Calculated properties

formula  symmetry  case  theory  remark  result  experiment
Pb3S2Se  P-3m1  +1.5% uniaxial strain along [0001], other dimensions held  DFT (PBE)  -  energy relative to the unstrained cell 1.334 meV/atom; uniaxial stress, positive in tension 1.124 GPa  -
Au$_3$Cd$_2$ intermetallic  P$\bar{3}$m1  -  DFT (PBE)  -  density of states within about 0.2 eV of the Fermi level 0.310 states/eV per atom  -
zinc-blende AlP  F$\bar{4}$3m  -  r²SCAN+D3(BJ)  without LO-TO splitting  top optical phonon 446 cm-1  zone-centre TO phonon = 54.5 meV (zincblende)
InBNSb  R3m  -  DFT (PBEsol)  -  density 6.332 g/cm³; mean distance to the nearest neighbour 1.888 Å; lattice constant a 3.622 Å; lattice constant c 18.10 Å; mean distance from the In site to its 3 nearest neighbours 2.226 Å  -
Ge2Ga2S5  P-3m1  -  rev-vdW-DF2  -  energy of formation -0.5 eV/atom  -
Cs2ZnSeSO6  R-3m  R-3m order with 0% unlike pairs  PBE+D3(BJ)  -  energy of formation -1.4 eV/atom  -
Y$_2$GaBN$_4$  P3m1  -  PBE0@PBE  -  theoretical smallest direct gap 2.722 eV  -
Zn6SSe3Te2  P3m1  -  DFT (PBE)  -  lowest optical phonon at the zone centre (negative if imaginary) 20.61 cm⁻¹  -
lanthanum zinc vanadium oxide (La$_2$ZnVO$_6$)  P4/mmm  -  DFT (PBEsol)  -  net moment 0.1 μB/atom  -
ordered GeSe$_{0.5}$Te$_{0.5}$  Pmn2$_1$  +1.12% shear deformation between [001] and [010]  DFT-LDA  -  energy relative to the unstrained cell 0.168 meV/atom; shear stress 0.197 GPa; hole mass (harmonic mean over directions) 0.254 m_e  -
lithium cerium oxide (Li$_8$CeO$_6$)  R$\bar{3}$  -  mBJ  -  theoretical smallest direct gap 2.628 eV  -
strontium lead tin oxide (SrPbSn$_2$O$_6$)  I$\bar{4}$2m  -  PBE0@PBE  -  theoretical band gap 3.4 eV  -